Calculated properties

cleavage of the SiF2-Si backbond by HF2⁻ in water on an edge of the H-capped Si10 cage model of Si(100), microsolvated by 3 extra waters, 1 mol/L etchant, associative route
functional: PBE0-D3(BJ)/SMD//B3LYP-D4
remark: this method missed its lab check
Gibbs energy of the reactant complex relative to the separated reactants (25 °C): 35.2 kJ/mol
Gibbs energy of the first transition state relative to the separated reactants (Si-F forms, 25 °C): 38.3 kJ/mol
Gibbs energy of the first intermediate relative to the separated reactants (adduct, 25 °C): 10.7 kJ/mol
Gibbs energy of the second intermediate relative to the separated reactants (with the bond broken and a new group on the center, 25 °C): 45.2 kJ/mol
Gibbs energy of the third transition state relative to the separated reactants (H transfer, 25 °C): 46.8 kJ/mol
Gibbs energy of the product complex relative to the separated reactants (25 °C): -91.5 kJ/mol

aq. HO2⁻ oxidation of Ge(SiH3)(OH)2-SiH3 (Ge-Si bond, cluster model for SiGe), multistep oxidation pathway, [etchant] = 1 M, without additional explicit water
functional: LC-ωPBE-D3(BJ)/SMD//B3LYP-D4
remark: this method missed its lab check; with so few waters the separated reactants lie too high, so the etchant seems too reactive
Gibbs energy of the reactant complex relative to the separated reactants (25 °C): 0.3 kJ/mol
Gibbs energy of the first transition state relative to the separated reactants (Si-O forms, 25 °C): 7.3 kJ/mol
Gibbs energy of the first intermediate relative to the separated reactants (with the bond whole, 25 °C): -23.3 kJ/mol
Gibbs energy of the second intermediate relative to the separated reactants (with the bond broken and nothing in its place, 25 °C): -14.2 kJ/mol
Gibbs energy of the third transition state relative to the separated reactants (Ge-O forms and O-O breaks, 25 °C): 29.5 kJ/mol
Gibbs energy of the product complex relative to the separated reactants (25 °C): -471.9 kJ/mol

HF attack on a Ga(OH)2(H2O)-AsH2 cluster representing GaAs with Ga–As bond rupture in aqueous medium, plus 3 explicit H2O, etchant conc. 1 M, route beginning with attachment of the incoming group to the metal
functional: LC-ωPBE-D3(BJ)/SMD//B3LYP-D4
remark: this method missed its lab check; includes the metal's uptake of water; the metal may hold too few waters
Gibbs energy of the reactant complex relative to the separated reactants (25 °C): -9.5 kJ/mol
Gibbs energy of the first transition state relative to the separated reactants (Ga-F forms, 25 °C): 36.4 kJ/mol
Gibbs energy of the first intermediate relative to the separated reactants (with the bond whole and a new group other than water on the metal, 25 °C): -27.6 kJ/mol
Gibbs energy of the second transition state relative to the separated reactants (H transfer, 25 °C): 38.9 kJ/mol
Gibbs energy of the second intermediate relative to the separated reactants (with the bond whole and a new group other than water on the metal, 25 °C): -4.6 kJ/mol
Gibbs energy of the third transition state relative to the separated reactants (Ga-As breaks, 25 °C): 0.2 kJ/mol

aqueous cleavage of the B-O bond of B(OH)2-OSi(OH)3 (a cluster model of borosilicate glass) by HF with H3PO4, 3 additional explicit water molecules, 1 M preassociated etchant, associative pathway
functional: r²SCAN-D4/SMD//B3LYP-D4
remark: this method missed its lab check
Gibbs energy of the reactant complex relative to the separated reactants (25 °C): 13.3 kJ/mol
Gibbs energy of the first transition state relative to the separated reactants (B-F forms, 25 °C): 30.0 kJ/mol
Gibbs energy of the first intermediate relative to the separated reactants (adduct, 25 °C): 6.2 kJ/mol
Gibbs energy of the second transition state relative to the separated reactants (H transfer, 25 °C): 14.8 kJ/mol
Gibbs energy of the second intermediate relative to the separated reactants (adduct, 25 °C): 19.7 kJ/mol
Gibbs energy of the third transition state relative to the separated reactants (B-O breaks, 25 °C): 40.0 kJ/mol

the aqueous cleavage of the B-O bond of B(OH)2-OSi(OH)3 (a cluster model of borosilicate glass) by water (helped by NH4⁺), 3 further explicit waters, etchant at 1 mol/L, associative path
functional: ωB97M-V/C-PCM//B3LYP-D4
remark: this method missed its lab check
Gibbs energy of the reactant complex relative to the separated reactants (25 °C): 21.7 kJ/mol
Gibbs energy of the first transition state relative to the separated reactants (B-O forms, 25 °C): 45.2 kJ/mol
Gibbs energy of the first intermediate relative to the separated reactants (adduct, 25 °C): 43.1 kJ/mol
Gibbs energy of the second intermediate relative to the separated reactants (adduct, 25 °C): 61.7 kJ/mol
Gibbs energy of the third transition state relative to the separated reactants (B-O breaks and H transfer, 25 °C): 68.6 kJ/mol
Gibbs energy of the product complex relative to the separated reactants (25 °C): 24.4 kJ/mol

SiGe oxide etching by aqueous HF plus H3O⁺ (cluster Ge(OH)3-OSiH3, Ge-O bond broken), 3 additional explicit water molecules, 1 M preassociated etchant, associative pathway
functional: DLPNO-CCSD(T)/CBS//B3LYP-D4 plus ωB97M-V/SMD solvation
remark: this method missed its lab check
Gibbs energy of the reactant complex relative to the separated reactants (25 °C): 32.4 kJ/mol
Gibbs energy of the first transition state relative to the separated reactants (Ge-F forms and H transfer, 25 °C): 47.4 kJ/mol
Gibbs energy of the first intermediate relative to the separated reactants (adduct, 25 °C): 45.9 kJ/mol
Gibbs energy of the second intermediate relative to the separated reactants (adduct, 25 °C): 31.3 kJ/mol
Gibbs energy of the third transition state relative to the separated reactants (Ge-O breaks, 25 °C): 30.4 kJ/mol
Gibbs energy of the product complex relative to the separated reactants (25 °C): 25.3 kJ/mol

bond-breaking attack by aqueous HF, with H3O⁺ present, on the Zr–O bond of the Zr-silicate model cluster Zr(OH)3–OSi(OH)3, 1 M pre-complexed etchant, +3 explicit H2O, new metal-ligand bond forms first
functional: LC-ωPBE-D3(BJ)/SMD//B3LYP-D4
remark: this method missed its lab check; includes the metal's uptake of water; the metal may hold too few waters; forms with a further bridge, which can be much lower, were left out
Gibbs energy of the reactant complex relative to the separated reactants (25 °C): -76.1 kJ/mol
Gibbs energy of the first transition state relative to the separated reactants (Zr-F forms, 25 °C): -40.0 kJ/mol
Gibbs energy of the first intermediate relative to the separated reactants (with the bond whole and a new group other than water on the metal, 25 °C): -115.0 kJ/mol
Gibbs energy of the second transition state relative to the separated reactants (2 H transfers, 25 °C): -72.7 kJ/mol
Gibbs energy of the second intermediate relative to the separated reactants (with the bond whole and a new group other than water on the metal, 25 °C): -79.9 kJ/mol
Gibbs energy of the third transition state relative to the separated reactants (Zr-O breaks, 25 °C): -52.1 kJ/mol

F⁻-mediated hydrolysis of the Si–O linkage in the SiO2 model compound Si(OH)2F-OSi(OH)3 under aqueous conditions, microsolvated by 3 extra waters, 1 mol/L etchant, associative route
functional: r²SCAN-D4/SMD//B3LYP-D4
remark: this method missed its lab check
Gibbs energy of the reactant complex relative to the separated reactants (25 °C): -24.5 kJ/mol
Gibbs energy of the first intermediate relative to the separated reactants (adduct, 25 °C): 7.4 kJ/mol
Gibbs energy of the second transition state relative to the separated reactants (H transfer, 25 °C): 14.7 kJ/mol
Gibbs energy of the second intermediate relative to the separated reactants (adduct, 25 °C): 12.1 kJ/mol
Gibbs energy of the third transition state relative to the separated reactants (Si-O breaks and H transfer, 25 °C): 36.8 kJ/mol
Gibbs energy of the product complex relative to the separated reactants (25 °C): -9.7 kJ/mol

the aqueous cleavage of the Ge-Si bond of GeH2(SiH3)-SiH3 (a cluster model of SiGe) by HF, 3 further explicit waters, etchant at 1 mol/L, direct path with no adduct
functional: r²SCAN-D4/SMD//B3LYP-D4
remark: this method missed its lab check
Gibbs energy of the reactant complex relative to the separated reactants (25 °C): 29.8 kJ/mol
Gibbs energy of the transition state relative to the separated reactants (Ge-F forms, Ge-O forms, Ge-Si breaks and H transfer, 25 °C): 169.3 kJ/mol
Gibbs energy of the product complex relative to the separated reactants (25 °C): 30.3 kJ/mol

aqueous cleavage of the Si-B bond of SiH2(OH)-BH3⁻ (a cluster model of boron-doped silicon) by OH⁻, reactants plus 3 explicit H2O, etchant conc. 1 M, direct non-adduct route
functional: DLPNO-CCSD(T)/CBS//B3LYP-D4 plus ωB97M-V/SMD solvation
remark: this method missed its lab check; continuum solvation is poor at so high a charge
Gibbs energy of the reactant complex relative to the separated reactants (25 °C): 24.9 kJ/mol
Gibbs energy of the first transition state relative to the separated reactants (H transfer, 25 °C): 159.4 kJ/mol
Gibbs energy of the intermediate relative to the separated reactants (with the bond whole, 25 °C): 70.6 kJ/mol
Gibbs energy of the second transition state relative to the separated reactants (Si-O forms, Si-B breaks and H transfer, 25 °C): 86.7 kJ/mol
Gibbs energy of the product complex relative to the separated reactants (25 °C): -100.1 kJ/mol

HF-induced Ge-H cleavage in Ge(GeH3)3-H (Ge cluster model, aqueous), reactants plus 3 explicit H2O, etchant conc. 1 M, direct non-adduct route
functional: ωB97M-V/SMD//B3LYP-D4
remark: this method missed its lab check
Gibbs energy of the reactant complex relative to the separated reactants (25 °C): 24.9 kJ/mol
Gibbs energy of the transition state relative to the separated reactants (Ge-F forms, Ge-H breaks and H transfer, 25 °C): 148.5 kJ/mol
Gibbs energy of the product complex relative to the separated reactants (25 °C): 19.8 kJ/mol

aqueous oxidation of the Si-Si bond of SiH3-SiH3 (a cluster model of silicon) by H2SO5, 3 extra explicit H2O, preassociated etchant at 1 mol/L, concerted oxidation
functional: ωB97M-V/SMD//B3LYP-D4
remark: this method missed its lab check
Gibbs energy of the reactant complex relative to the separated reactants (25 °C): 27.9 kJ/mol
Gibbs energy of the transition state relative to the separated reactants (2 Si-O bonds form, Si-Si breaks, O-O breaks and 2 H transfers, 25 °C): 136.2 kJ/mol
Gibbs energy of the product complex relative to the separated reactants (25 °C): -481.9 kJ/mol